Calculated properties

When FeRuAu2O8 (space group I-4) is calculated with LDA (remark: doubtful: it includes the strain energy of another functional's geometry), the energy of formation is -0.68 eV/atom.